compound  system  method  remark  result
reaction Mo(N(CH3)2)* + H* → Mo* + HN(CH3)2* on Si-terminated hexagonal MoSi2(10-11)  -  RPBE//rev-vdW-DF2  the saddle is only one stage's, and another may be higher; DFT didn't follow the whole path  transition-state energy relative to the separately adsorbed reactants 1.90 eV
an isolated pair of neutral Cu and Ag atoms  lowest electronic state found, head-on collision, by centre-of-mass energy  scalar-relativistic LDA  not checked against measurements  distance of closest approach at 1000 eV 0.613 Å; distance of closest approach at 3000 eV 0.443 Å
wurtzite Al0.83Sc0.17N containing 2.08 at.% lanthanum relative to total cations  unstressed, one Al39Sc8LaN48 SQS, uniform polarity inversion across the flat-layer hexagonal state  DFT (PBEsol)  not checked against measurements  switching barrier Eb 133.3 meV per formula unit; energy difference between the reversed and initial states at fixed dopant positions 2.2 meV per formula unit; c-axis spontaneous polarization, half the polarization change on switching 121.7 μC/cm2
I substituting for S in free-standing monolayer 2H-WS2  -  r2SCAN+rVV10  such values missed their lab check  donor level (1+/0) above Ev 1.20 eV; donor level (1+/0) below Ec 0.77 eV; ε(+1/0) − E_vac -4.75 eV; acceptor level (0/1-) above Ev 2.16 eV; acceptor level (0/1-) below Ec -0.19 eV; ε(0/-1) − E_vac -3.79 eV